Computed values

At the harmonic transition-state theory on r2SCAN+rVV10//rev-vdW-DF2 level, the decomposition of surface-bound RuO(CH2CHCHCH2) to surface-bound Ru(CH2CHCHCH2) and oxygen adatom on Ru(10-11) (remark: the same calculation in rev-vdW-DF2 missed its lab check on barriers) shows a log10 k_fwd (s⁻¹) at 200 °C of 9.1, a log10 k_fwd (s⁻¹) at 300 °C of 9.8, a log10 k_fwd (s⁻¹) at 400 °C of 10.3 and a log10 of the reverse rate constant in s⁻¹ at 300 °C, per site at unit coverages of 7.7.
At the harmonic transition-state theory on r2SCAN+rVV10//rev-vdW-DF2 level, the decomposition of surface-bound CH3C(CH2)(CH3)NH2 to surface-bound CH3C(CH)(CH3)NH2 and hydrogen adatom on Rh(111) (remark: the same calculation in rev-vdW-DF2 missed its lab check on barriers; the slab's lower magnetic state isn't used) shows a log10 k_fwd (s⁻¹) at 200 °C of 10.8, a log10 k_fwd (s⁻¹) at 300 °C of 11.2, a log10 k_fwd (s⁻¹) at 400 °C of 11.4 and a log10 of the reverse rate constant in s⁻¹ at 300 °C, per site at unit coverages of 7.2.
At the harmonic transition-state theory on optB88-vdW//rev-vdW-DF2 level, the reaction MoO(N(CH3)2)* → Mo(N(CH3)2)* + O* on Mo(321) (remark: the same calculation in rev-vdW-DF2 missed its lab check on barriers) shows a log10 k_fwd (s⁻¹) at 200 °C of 7.0, a log10 k_fwd (s⁻¹) at 300 °C of 8.0, a log10 k_fwd (s⁻¹) at 400 °C of 8.8 and a log10 of the reverse rate constant in s⁻¹ at 300 °C, per site at unit coverages of 8.3.
According to harmonic transition-state theory on r2SCAN+rVV10//rev-vdW-DF2, the reaction Ir(Cp)* → Ir* + (Cp)* on Ir(111) precovered with 5.8 O per nm² (supercell area of 1.03 nm²) (remark: the same calculation in rev-vdW-DF2 missed its lab check on clean surfaces' barriers; DFT didn't follow the whole path) has a log10 k_fwd (s⁻¹) at 200 °C of -13.7, a log10 k_fwd (s⁻¹) at 300 °C of -9.5, a log10 k_fwd (s⁻¹) at 400 °C of -6.5 and a log10 of the reverse rate constant in s⁻¹ at 300 °C, per site at unit coverages of -3.4.
At the harmonic transition-state theory on r2SCAN+rVV10//rev-vdW-DF2 level, the elementary step SiHBr3* → SiHBr2* + Br* on Si-terminated MoSi2(10-11) (hexagonal phase) (remark: the same calculation in rev-vdW-DF2 missed its lab check on barriers; the saddle is mainly another motion than the bond's breaking; further bonds break past the saddle) shows a log10 k_fwd (s⁻¹) at 200 °C of 9.3, a log10 k_fwd (s⁻¹) at 300 °C of 9.8, a log10 k_fwd (s⁻¹) at 400 °C of 10.2 and a log10 of the reaction probability per gas-surface collision at 300 °C of -2.8.